CsAgAu2Se2 [C2/m] (+1.6% biaxial strain in the (001) plane, other dimensions held) was studied in PBEsol (remark: doubtful), where its average electron effective mass equals 0.35 m_e. Within HISS, PbSnS₂ [#38] (biaxial ε∥ = -1%, (001) plane) is found to have an average electron effective mass of 0.20 m_e. C₆H₆N₂O₂Te [#2] was studied in HSE06+D3(BJ), where its average electron effective mass equals 2.23 m_e. C₂₂H₂₄S₂ [#2] (under 3 GPa) was studied in LDA, where its average electron effective mass equals 3.90 m_e. Within HSE06, Na₂Ba₂UO₂S₄ [#2] (+3.6% strain applied along the [001] axis) (remark: doubtful) is found to have an average electron effective mass of 3.66 m_e. Within PBEsol, LiCa₂AgCl₆ [#146] (under 0.5 GPa) is found to have an average electron effective mass of 0.48 m_e. Pb₃CdTe₄ [#215] was studied in MVS, where its average electron effective mass equals 0.29 m_e. HfMnIrGe [F-43m] was studied in r2SCAN, where its average electron effective mass equals 0.38 m_e.